Computed values

We ran PBE+D3(BJ) on W4SSe7 in P3m1 (+2% biaxial strain in the (0001) plane) and found that its strain along the (0001) plane normal is -0.719 %.
We ran DFT (PBE) on trigonal Al4GaInSb6 in P3m1 ((0001) plane strained biaxially by -0.8%) and found that its strain along the (0001) plane normal is 0.417 %.
When Hg2SSe in P3m1 (-0.75% biaxial strain in the (0001) plane) is calculated with DFT (PBE), the strain along the (0001) plane normal is 0.622 %.
We ran DFT (PBE) on wurtzite indium antimonide ((0001) plane strained biaxially by +1.6%) and found that its strain along the (0001) plane normal is -0.760 %.
We ran rev-vdW-DF2 on rhombohedral FeB2N3 in R32 ((0001) plane strained biaxially by -1.6%) and found that its strain along the (0001) plane normal is 1.334 %.
When trigonal MoWSSe3 in P3m1 ((0001) plane strained biaxially by -2%) is calculated with PBE+D3(BJ), the strain along the (0001) plane normal is 0.782 %.
When rhombohedral NbTaLi2O6 in R3 ((0001) plane strained biaxially by -1.2%) is calculated with DFT (PBE), the strain along the (0001) plane normal is 0.362 %.
We ran r2SCAN meta-GGA on trigonal Ta5Ti3C4 in P3m1 ((0001) plane strained biaxially by -3%) and found that its strain along the (0001) plane normal is 1.650 %.
We ran DFT (PBE) on trigonal Cd2SSe in P3m1 ((0001) plane strained biaxially by -2.4%) and found that its strain along the (0001) plane normal is 2.051 %.
We ran PBE+D3(BJ) on HfVSe4 in P-3m1 (+1% biaxial strain in the (0001) plane) and found that its strain along the (0001) plane normal is -0.632 %.
When trigonal Co4CdMgO6 in P3m1 ((0001) plane strained biaxially by +2.25%) is calculated with DFT (PBE), the strain along the (0001) plane normal is -2.205 %.
We ran DFT (PBEsol) on KCaCO3F in P-6m2 (-2.4% biaxial strain in the (0001) plane) and found that its strain along the (0001) plane normal is 1.233 %.